NH4In(HPO3)2 (P63mc, #186), electrons in the conduction band by HSE06 + SOC -> Seebeck coefficient at 300 K and a carrier concentration of 1e+18 cm⁻³ -458 μV/K, Seebeck coefficient at 300 K and a carrier concentration of 1e+19 cm⁻³ -264 μV/K, Seebeck coefficient at 300 K and a carrier concentration of 1e+20 cm⁻³ -105 μV/K, Seebeck coefficient at 300 K and a carrier concentration of 1e+21 cm⁻³ -25 μV/K